{"formula": "a regular In-O bond near the interface of amorphous Al2O3 on amorphous InGaZnO4", "case": "3.3 Å into the amorphous InGaZnO4 from interface 2, total charge 0, reaction: In-O + H2O → In-OH + H-O", "xc": "RPBE", "remark": "one path at one site in one model; may include a change elsewhere in the stack; the products have a lower arrangement; not checked against measurements", "energy of the final state relative to the neutral site alone and H2O in the gas [eV]": 1.16}
{"formula": "fluorinated monoclinic HfO2(001), with 7.6 bridging F per nm²", "case": "surface Hf atom (bonded to 4 O and 2 F, and to F of the adsorbate; 0.9 Å below the adsorbate-free surface's top heavy atom) beside reacted HF (split into F (on Hf) and H (on O)), coverage 0.95 per nm²", "xc": "r²SCAN on r²SCAN+rVV10 geometries", "remark": "one of several forms of this termination; the surface is metastable, as it has a lower form; other products may be lower", "Bader charge of Hf (ground state) [e]": 2.73, "Bader charge of Hf (with the core hole, counting its charge) [e]": 2.93}
{"formula": "hexagonal La2O3", "sg": "P-3m1, No. 164", "case": "interstitial Cl, best-case growth conditions for incorporation, μ_Cl = -1.87 eV with the elemental standard state as zero", "xc": "r²SCAN with HSE06 band edges", "remark": "a lower state may be missing; the guest may have taken a host atom's site; not checked against measurements", "formation energy with Fermi level at valence band top (charge +2) [eV]": 0.30, "formation energy with Fermi level at valence band top (charge 0) [eV]": 3.57}
{"formula": "trigonal Pt2Al3", "sg": "P-3m1, No. 164", "case": "Pt interstitial", "xc": "DFT (r2SCAN)", "relaxation volume (180-site supercell) [Å³]": 5.7, "distance from the defect atom to the nearest Al atom [Å]": 2.66, "Bader charge of the Pt defect atom [e]": -1.65}
{"formula": "Ni-site P at the commensurate NiAl(110)/TaN(0001) heterointerface, with TaN in the WC structure type and Ta-terminated", "case": "solute replacing Ni, d = 1.1 Å from the interface plane, solute density 1/1.51 nm⁻², coincidence cell 13:20, twist 16.1°, ε(TaN) = 1.5%, -0.6%", "xc": "DFT (r2SCAN)", "remark": "not checked against measurements; an idealized interface, with no sites tried inside the TaN", "segregation energy from a substitutional site in bulk NiAl (negative if bound) [eV]": -1.57}
{"formula": "gas-phase reaction Al(EtCp)(CH3)2 → Al(CH3)3 + cyclo[C(CH2)CHCHCHCH]", "xc": "ωB97M-V//PBE0-D3(BJ)", "remark": "not checked against measurements", "reaction enthalpy at 298 K [kJ/mol]": 158.0}
{"formula": "bare monoclinic ZrO2(-111)", "case": "ordered monolayer of the sulfonic acid C12H26O3S (R-SO3H → RSO3* + H*, R = dodecyl, H* on a surface anion)", "xc": "BEEF-vdW on rev-vdW-DF2 geometries", "remark": "this kind of calculation missed its lab check", "packing density with the lowest energy per molecule (out of 2.25 and 4.51) [molecules/nm²]": 2.25}
{"formula": "amorphous In-Ga-Zn oxide (In:Ga:Zn = 2:1:2)", "case": "O atom (neighbours Ga at 1.82 Å (which has 4 O), Zn at 2.01 Å (4 O), In at 2.08 Å (4 O); 2.77 Å from the defect) at an O vacancy (charge +2; the missing O was bonded to 1 Ga and 3 Zn; nearest metals Ga at 2.1 Å, Zn at 2.2 Å, Zn at 2.3 Å, Zn at 2.7 Å and Zn at 3.2 Å)", "xc": "DFT (r2SCAN)", "remark": "such values missed their lab check; a learned potential made the glass; includes a lasting rearrangement of the glass", "quadrupole coupling C_Q of ¹⁷O [MHz]": 5.23, "field-gradient asymmetry η": 0.81}
{"formula": "α-cristobalite SiO2(101) with single silanols (one OH per surface Si) at 4.9 per nm²", "case": "reaction O-SiH2I* + NH3 → O-SiH2(NH2)* + HI (co-reactant's ligand exchange; following O-H* + SiH2I2 → O-SiH2I* + HI; the grafted Si is bonded to one O of the surface), surface supercell of 1.63 nm²", "xc": "rev-vdW-DF2//r²SCAN+rVV10", "remark": "not checked against measurements", "adsorption energy before reaction (negative if bound) [eV]": -0.69, "reaction energy (from the separated reactants to the separated products) [eV]": 0.00, "reaction energy (from the separated reactants to the adsorbed products, before desorption) [eV]": -0.34, "desorption energy of the gaseous product [eV]": 0.34}
{"formula": "dissociation step *OC(O)C(O)CC(O)O → *CC(O)C(O)O + *CO2 on the (111) facet of Cu", "xc": "harmonic transition-state theory on optB88-vdW//rev-vdW-DF2", "remark": "the same calculation in rev-vdW-DF2 missed its lab check on barriers", "log10 of the forward rate constant in s⁻¹ (200 °C)": 6.4, "log10 of the forward rate constant in s⁻¹ (300 °C)": 7.7, "log10 of the forward rate constant in s⁻¹ (400 °C)": 8.6, "log10 of the backward rate constant in s⁻¹ (300 °C, per site at unit coverages)": 6.0}
{"formula": "insertion reaction MoOF4 + SiCl2 → MoO(SiCl2F)F3 in the gas phase", "xc": "ωB97M-V//ωB97X-D3(BJ)", "remark": "this method missed its lab check on transition metals' reaction enthalpies", "reaction enthalpy at 298 K [kJ/mol]": -176.4, "Gibbs energy of reaction at 100 °C and 1 bar [kJ/mol]": -118.4, "Gibbs energy of reaction at 200 °C and 1 bar [kJ/mol]": -102.0, "Gibbs energy of reaction at 300 °C and 1 bar [kJ/mol]": -85.7, "Gibbs energy of reaction at 400 °C and 1 bar [kJ/mol]": -69.4}
{"formula": "4-layer stack of BN in Ab Bc Ca Bc stacking", "case": "stacking order: bottom → top, anions: uppercase", "xc": "rev-vdW-DF2 with spin-orbit coupling", "remark": "not checked against measurements", "share of the conduction band minimum on layer 1 from the bottom [%]": 8, "share of the conduction band minimum on layer 2 from the bottom [%]": 27, "share of the conduction band minimum on layer 3 from the bottom [%]": 56, "share of the conduction band minimum on layer 4 from the bottom [%]": 9}